{"compound": "wurtzite beryllium oxide", "space_group": "P63mc", "system": "As(O)", "method": "DD-RSH-CAM", "distance from the As atom to its nearest neighbour, Be (charge 0) [Å]": 2.00, "displacement of the As atom from the lattice site (charge 0) [Å]": 0.07, "distance from the As atom to its nearest neighbour, Be (charge -1) [Å]": 1.97, "displacement of the As atom from the lattice site (charge -1) [Å]": 0.01}